Within r²SCAN+D3(BJ)-ATM, Nb3Rh7 in No. 2 is found to have a N(E) within ~0.4 eV of EF of 0.641 states/eV per atom.
TaMn3 in P3m1 was studied in DFT (PBEsol) (remark: not the ground state; doubtful), where its N(E) within ~0.4 eV of EF equals 1.308 states/eV per atom, its spin polarization P close to the Fermi level equals -6.37 % and its largest local spin magnetic moment μ_spin equals 2.766 μB.
SrYAgIn in No. 119 was studied in r²SCAN-L, where its N(E) within ~0.4 eV of EF equals 0.606 states/eV per atom.
Neutral antisite gallium on the aluminum sublattice in ZrGaAl2 in No. 139 (36-atom cell) was studied in PBEsol+SOC, where its N(E) within ~0.4 eV of EF equals 0.329 states/eV per atom.
In11SnSe12 in No. 8 was studied in DFT-LDA, where its N(E) within ~0.4 eV of EF equals 0.184 states/eV per atom.
Within DFT (PBEsol), Sr4Cu3Ga in No. 25 is found to have a N(E) within ~0.4 eV of EF of 0.662 states/eV per atom.
Mn substituting for Cu in SrAgCu in I-4m2 (1 in 10) was studied in DFT (PBEsol), where its N(E) within ~0.4 eV of EF equals 0.474 states/eV per atom, its spin polarization P close to the Fermi level equals -14.01 %, its net μ_spin per cell equals 3.866 μB and its largest local spin magnetic moment μ_spin equals 3.815 μB.
Within rMS-RPBEl, a neutral magnesium-site vacancy (site 1 of 2) in Mg3La4 in No. 65 (28-atom cell) is found to have a N(E) within ~0.4 eV of EF of 1.340 states/eV per atom.
Cs2AgPbCl6 in I4/mmm was studied in DFT (r2SCAN), where its N(E) within ~0.4 eV of EF equals 0.150 states/eV per atom.
A neutral copper-site vacancy in Ag3Cu in No. 123 (32-atom cell) was studied in DFT (PBEsol) (remark: doubtful), where its N(E) within ~0.4 eV of EF equals 0.303 states/eV per atom.
Within WC, AlGaS2Te in No. 8 is found to have a N(E) within ~0.4 eV of EF of 0.141 states/eV per atom.
Within MS-PBEl, a neutral sulfur-site vacancy (site 2 of 2) in TiMo3S2Se6 in No. 156 (48-atom cell) is found to have a N(E) within ~0.4 eV of EF of 0.159 states/eV per atom.
Lead incorporated on the tantalum sublattice in 2H-TaSe2 in No. 194 (12.5% Pb) was studied in optB88-vdW (remark: doubtful: the cells may differ in a second way, such as a distortion that only some of them made, so their differences needn't come from the stated change), where its N(E) within ~0.4 eV of EF equals 0.626 states/eV per atom.
Nb2W2S3Se5 in Pm was studied in DFT (r2SCAN), where its N(E) within ~0.4 eV of EF equals 0.384 states/eV per atom.
Scandium incorporated on the hafnium sublattice in Ti2Hf2MoC5 in No. 166 (1 in 8) was studied in r²SCAN+SOC, where its N(E) within ~0.4 eV of EF equals 0.213 states/eV per atom.
Germanium incorporated on the gallium sublattice (4-fold site) in CaCoGa4 in No. 63 (6.25% Ge) was studied in DFT (PBEsol), where its N(E) within ~0.4 eV of EF equals 0.473 states/eV per atom.
Neutral antisite scandium on the hafnium sublattice in ScHf6N8 in No. 225 (30-atom cell) was studied in DFT (PBEsol), where its N(E) within ~0.4 eV of EF equals 0.145 states/eV per atom.
A neutral Mg vacancy in BaMg4In8 in C2/m (26-atom cell) was studied in DFT (r2SCAN), where its N(E) within ~0.4 eV of EF equals 0.405 states/eV per atom.
Antimony incorporated on the tellurium sublattice (next to 3 Ti) in TiMnTe4 in No. 164 (1 in 16) was studied in hybrid DFT (HSE06), where its N(E) within ~0.4 eV of EF equals 0.331 states/eV per atom, its spin polarization P close to the Fermi level equals 48.46 %, its net μ_spin per cell equals 11.87 μB and its largest local spin magnetic moment μ_spin equals 4.000 μB.
Within hybrid DFT (HSE06), Sc10In3Sb3 in No. 189 is found to have a N(E) within ~0.4 eV of EF of 0.506 states/eV per atom.
The neutral scandium self-interstitial in Sc3Pd2NiSn3 in No. 189 (27-atom cell) was studied in r²SCAN+SOC, where its N(E) within ~0.4 eV of EF equals 0.445 states/eV per atom.
Within DFT-LDA, tungsten incorporated on the copper sublattice in infinite-layer CaCuO2 (1 in 8) is found to have a N(E) within ~0.4 eV of EF of 0.198 states/eV per atom.
Within hybrid DFT (HSE06), a neutral zinc-site vacancy in SrAg2Zn in No. 166 (32-atom cell) is found to have a N(E) within ~0.4 eV of EF of 0.380 states/eV per atom.
Manganese incorporated on the copper sublattice in Ti4CuGaN2 in No. 187 (1 in 4) was studied in DFT (PBEsol), where its N(E) within ~0.4 eV of EF equals 0.592 states/eV per atom, its spin polarization P close to the Fermi level equals -3.28 %, its net μ_spin per cell equals 2.61 μB and its largest local spin magnetic moment μ_spin equals 2.663 μB.
The neutral boron self-interstitial in V5B2C in No. 140 (32-atom cell) was studied in DFT-LDA, where its N(E) within ~0.4 eV of EF equals 0.432 states/eV per atom.
A neutral silver-site vacancy (next to 3 Ag and 5 Au) in Ba2Au5Ag5 in No. 47 (24-atom cell) was studied in hybrid DFT (HSE06), where its N(E) within ~0.4 eV of EF equals 0.333 states/eV per atom.
Within DFT (PBEsol), Al substituting for Ge (site 5 of 7) in Ge7C5 in Cm (1 in 21) is found to have a N(E) within ~0.4 eV of EF of 0.133 states/eV per atom.
Neutral antisite niobium on the titanium sublattice (site 1 of 3) in ZrTi3NbN5 in No. 160 (40-atom cell) was studied in hybrid DFT (HSE06) (remark: doubtful: the cells may differ in a second way, such as a distortion that only some of them made, so their differences needn't come from the stated change), where its N(E) within ~0.4 eV of EF equals 0.316 states/eV per atom.
Within DFT (r2SCAN), Sn5Te7 in No. 164 is found to have a N(E) within ~0.4 eV of EF of 0.477 states/eV per atom.
Neutral antisite aluminum on the titanium sublattice in TiMo5Al2 in No. 115 (32-atom cell) was studied in DFT (PBEsol), where its N(E) within ~0.4 eV of EF equals 0.614 states/eV per atom.
Si6C in No. 119 was studied in DFT (PBEsol), where its N(E) within ~0.4 eV of EF equals 0.063 states/eV per atom.
In substituting for Mg (10-fold site) in Mg4PtSn in R-3m (2.08% In) was studied in DFT (PBEsol) (remark: doubtful: the k-mesh, or the interpolation on it, may be too coarse), where its N(E) within ~0.4 eV of EF equals 0.397 states/eV per atom.